DFT results

1. w-aluminium nitride, point defect Au(Al), neutral charge state, spin moment 2 μ_B, defect density 1×10²⁰ cm⁻³, orientationally averaged: r2SCAN + T-matrix and Boltzmann transport (remark: this method missed its lab check; leaves out scattering by the defect's spin or reorientation; rough, as its electronic state depends on the k-points) κ_L reduction at 300 K 73 %, 300 K thermal resistivity rise due to defects 7.8 m K/kW
2. zinc-blende GaSb [F-43m], interstitial Zn, neutral, 1e20 defects/cm³: r2SCAN + T-matrix and Boltzmann transport (remark: this method missed its lab check) κ_L reduction at 300 K 54 %, 300 K thermal resistivity rise due to defects 33 m K/kW
3. diamond cubic Si [Fd-3m], interstitial B, charge -1, no free-carrier scattering, 1e20 defects/cm³: r2SCAN + T-matrix and Boltzmann transport (remark: this method missed its lab check on dopants that give free carriers; rough, as its electronic state depends on the k-points) κ_L reduction at 300 K 55 %, 300 K thermal resistivity rise due to defects 7.5 m K/kW
4. bixbyite In2O3 [Ia-3], Er on In's site, C2-symmetric In site, charge +2, no free-carrier scattering, 1e20 defects/cm³: PBEsol (partly with r2SCAN force constants) + T-matrix and Boltzmann transport (remark: the same calculation in r2SCAN missed its lab check on dopants that give free carriers; the defect's scattering is probably a little low) κ_L reduction at 300 K 19 %, 300 K thermal resistivity rise due to defects 18 m K/kW
5. α-gallium mononitride, point defect F(i), q = +1, defect density 1×10²⁰ cm⁻³, without phonon-carrier scattering, orientational average: r2SCAN + T-matrix and Boltzmann transport (remark: this method missed its lab check on dopants that give free carriers; the defect's scattering is probably a little low; rough, as an atom is too loosely held to be harmonic; its structure depends on the supercell's size) κ_L reduction at 300 K 57 %, 300 K thermal resistivity rise due to defects 5.5 m K/kW
6. 4H-carborundum, point defect Ca(C), 4H polytype, Ca on the hexagonal C site and relaxed off it, q = +3, 1 unpaired electron, carrier scattering excluded, 1e20 defects/cm³, averaged over directions: r2SCAN + T-matrix and Boltzmann transport (remark: this method missed its lab check on dopants that give free carriers; the defect's scattering is probably a little low; leaves out scattering by the defect's spin or reorientation; may not be converged in the phonon mesh; rough, as its electronic state depends on the k-points) κ_L reduction at 300 K 69 %, 300 K thermal resistivity rise due to defects 5.1 m K/kW
7. zincblende GeSi, point defect N(i), ordered approximant, net defect charge +1 e, 1×10²⁶ defects/m³, e-ph scattering omitted: PBEsol (partly with r2SCAN force constants) + T-matrix and Boltzmann transport (remark: the same calculation in r2SCAN missed its lab check on dopants that give free carriers; rough, as its electronic state depends on the k-points; the real, disordered material conducts heat much less well; rough, as an atom is too loosely held to be harmonic; the force constants are rough) κ_L reduction at 300 K 68 %, 300 K thermal resistivity rise due to defects 19 m K/kW
8. IGZO [R3m], point defect Gd(Zn), ordered host, defect charge +1, defect density 1E20/cm³, carrier scattering of phonons omitted, direction-averaged: PBEsol (partly with r2SCAN force constants) + T-matrix and Boltzmann transport (remark: the same calculation in r2SCAN missed its lab check on dopants that give free carriers; the defect's scattering is probably a little low; the real, disordered material conducts heat much less well; probably a little high, from the phonon mesh) κ_L reduction at 300 K 32 %, 300 K thermal resistivity rise due to defects 20 m K/kW
9. cubic indium monoarsenide [F-43m], point defect La(In), charge q = 0, n_def = 1×10²⁰ cm⁻³: r2SCAN + T-matrix and Boltzmann transport (remark: this method missed its lab check; the host's gap nearly or wholly closes in this functional) κ_L reduction at 300 K 59 %, 300 K thermal resistivity rise due to defects 59 m K/kW
10. zinc-blende GaAs [F-43m], interstitial Mn, charge +2, 5 unpaired electrons, no free-carrier scattering, 1e20 defects/cm³: r2SCAN + T-matrix and Boltzmann transport (remark: this method missed its lab check on dopants that give free carriers; the defect's scattering is probably a little low; leaves out scattering by the defect's spin or reorientation) κ_L reduction at 300 K 29 %, 300 K thermal resistivity rise due to defects 9.6 m K/kW
11. B4 zinc monoxide, point defect Pb(Zn), isotropic average, with 1e20 neutral defects per cm³: PBEsol (partly with r2SCAN force constants) + T-matrix and Boltzmann transport (remark: the same calculation in r2SCAN missed its lab check) κ_L reduction at 300 K 47 %, 300 K thermal resistivity rise due to defects 19 m K/kW
12. MgO [Fm-3m], interstitial As, charge -1, no free-carrier scattering, 1e20 defects/cm³: r2SCAN + T-matrix and Boltzmann transport (remark: this method missed its lab check on dopants that give free carriers; the defect's scattering is probably a little low) κ_L reduction at 300 K 47 %, 300 K thermal resistivity rise due to defects 17 m K/kW
13. β-gallium sesquioxide, point defect C(O), 3-coordinated O site (two tetrahedral Ga neighbors), q = -1, 1 unpaired electron(s), free-carrier scattering excluded, 1e20 cm^-3, isotropic average: r2SCAN + T-matrix and Boltzmann transport (remark: this method missed its lab check on dopants that give free carriers; the defect's scattering is probably a little low; leaves out scattering by the defect's spin or reorientation; probably a little high, from the phonon mesh) κ_L reduction at 300 K 5.7 %, 300 K thermal resistivity rise due to defects 3.2 m K/kW
14. alpha-aluminum(III) oxide [R-3c], vanadium substitutional on Al, neutral charge state, spin moment 2 μ_B, defect density 1×10²⁰ cm⁻³, orientationally averaged: PBEsol (partly with r2SCAN force constants) + T-matrix and Boltzmann transport (remark: the same calculation in r2SCAN missed its lab check; leaves out scattering by the defect's spin or reorientation; sensitive to a small gap between the defect's levels) κ_L reduction at 300 K 9.5 %, 300 K thermal resistivity rise due to defects 2.9 m K/kW
15. aluminium antimonide [F-43m], point defect N(Sb), defect charge -1, spin moment 1 μ_B, 1×10²⁰ defects per cm³, phonon-electron scattering not included: PBEsol (partly with r2SCAN force constants) + T-matrix and Boltzmann transport (remark: the same calculation in r2SCAN missed its lab check on dopants that give free carriers; the defect's scattering is probably a little low; leaves out scattering by the defect's spin or reorientation) κ_L reduction at 300 K 54 %, 300 K thermal resistivity rise due to defects 28 m K/kW